Computed values

Within GGA-PBEsol, a (010) slab of Ni1 Yb1 (thickness ~10 Å, Cu replacing the outermost Ni atoms) is found to have a mean distance to the nearest neighbour of 2.596 Å, a height between the outermost atoms of 7.795 Å and a distance from a replaced site to the nearest atom of the rest of the film of 2.388 Å. Within HSE, the (100) surface plane of Al2 As3 B1 [Imm2, #44] (film thickness 11.2 Å) is found to have a mean distance to the nearest neighbour of 2.198 Å, a distance between the film's outermost nuclei of 9.930 Å and a shortest distance between two atoms of 2.033 Å. Within r²SCAN, the (10-10) surface plane of Ag2 Mg3 Rh1 [P-3m1, #164] (film thickness 7.8 Å) is found to have a mean distance to the nearest neighbour of 2.662 Å, a distance between the film's outermost nuclei of 6.745 Å and a shortest distance between two atoms of 2.531 Å. The (110) surface plane of V1 W3 [Fm-3m, #225] (film thickness 8.8 Å) was studied in r²SCAN, where its mean distance to the nearest neighbour equals 2.649 Å, its distance between the film's outermost nuclei equals 6.513 Å and its shortest distance between two atoms equals 2.645 Å. Within HSE, the (100) surface plane of Ag1 Bi1 F2 S1 [Cmcm, #63] (film thickness 7.6 Å) is found to have a mean distance to the nearest neighbour of 2.267 Å, a distance between the film's outermost nuclei of 6.763 Å and a shortest distance between two atoms of 2.167 Å. The (110) surface plane of Al3 Ga2 N5 [I4/mmm, #139] (film thickness 8.2 Å) was studied in HSE, where its mean distance to the nearest neighbour equals 2.019 Å, its distance between the film's outermost nuclei equals 6.337 Å and its shortest distance between two atoms equals 1.976 Å. The (11-20) surface plane of Mg1 Pd4 Sn2 Sr1 [R-3m, #166] (film thickness 9.0 Å) was studied in r²SCAN, where its mean distance to the nearest neighbour equals 2.697 Å, its distance between the film's outermost nuclei equals 7.002 Å and its shortest distance between two atoms equals 2.573 Å. Within HSE, the (100) surface plane of Ba1 O3 Pd1 [C2/m, #12] (film thickness 19.5 Å) is found to have a mean distance to the nearest neighbour of 2.131 Å, a distance between the film's outermost nuclei of 17.82 Å and a shortest distance between two atoms of 1.980 Å. The (11-20) surface plane of Ca1 Y3 [P-6m2, #187] (film thickness 3.6 Å) was studied in r²SCAN, where its mean distance to the nearest neighbour equals 3.422 Å, its distance between the film's outermost nuclei equals 2.133 Å and its shortest distance between two atoms equals 3.283 Å. The (110) surface of BaSr3Zn2 [P4mm] (8.3 Å film) was studied in r²SCAN, where its mean distance to the nearest neighbour equals 3.322 Å, its distance between the film's outermost nuclei equals 5.958 Å and its shortest distance between two atoms equals 3.194 Å. The (11-20) surface plane of Ga2 In3 P4 Sb1 [R3m, #160] (film thickness 4.1 Å) was studied in r²SCAN, where its mean distance to the nearest neighbour equals 2.423 Å, its distance between the film's outermost nuclei equals 3.424 Å and its shortest distance between two atoms equals 2.279 Å. The (001) surface of TlNiO3 [Pnma] (7.8 Å film) was studied in r²SCAN, where its mean distance to the nearest neighbour equals 1.955 Å, its distance between the film's outermost nuclei equals 7.026 Å and its shortest distance between two atoms equals 1.848 Å. Within GGA-PBEsol, the (111) surface plane of Ni (film thickness 12.0 Å) is found to have a mean distance to the nearest neighbour of 2.433 Å, a distance between the film's outermost nuclei of 9.941 Å and a shortest distance between two atoms of 2.426 Å. Within r²SCAN+rVV10, an ultrathin sheet of Al2 Ni2 Se5 [P-3m1, #164] (N = 2 layers) (remark: not the ground state; doubtful) is found to have a mean distance to the nearest neighbour of 2.395 Å, a height between the outermost atoms of 27.51 Å and a mean spacing of the layers of 15.45 Å. Within r²SCAN, the (110) surface plane of Au5 Pd4 [I4/mmm, #139] (film thickness 12.0 Å) is found to have a mean distance to the nearest neighbour of 2.817 Å, a distance between the film's outermost nuclei of 10.06 Å and a shortest distance between two atoms of 2.796 Å. Within r²SCAN, the (101) surface plane of Au1 Pd4 Sc5 [P4/mmm, #123] (film thickness 12.8 Å) is found to have a mean distance to the nearest neighbour of 2.762 Å, a distance between the film's outermost nuclei of 12.05 Å and a shortest distance between two atoms of 2.691 Å.